Computed values

Calculations on orthorhombic ZrRh6Zn5 [No. 65] with r²SCAN yield an unscreened intraband plasma energy of 4.67 eV, a lowest unscreened intraband plasma energy over electric-field directions of 4.23 eV, a lowest plasmon energy of 13.75 eV, an αs (opaque sample) of 42 %, a light transmittance τv of a 10 nm layer of 25 % and a hyperbolic window width of 0.00 eV.
With r²SCAN, we obtain for Zr2Fe3Si4 [Cmce] a maximum spin moment within an atomic sphere of 2.05 Bohr magnetons and an energy of the lowest competing magnetic order relative to the lowest altermagnetic order of -36 meV per magnetic atom.
With r²SCAN, we obtain for Sr2YMn2GaO7 [Ima2] an average spin moment per Mn atom including induced moments of 4.86 Bohr magnetons.
Calculations on monoclinic Na2Lu2B2TeO10 [No. 14] with r²SCAN yield an electron mass 4° off the ab-plane normal of 0.57 m₀, an effective mass of electrons along the crystallographic b axis of 0.66 m₀ and an electron effective mass at 4° from the a axis of 0.91 m₀.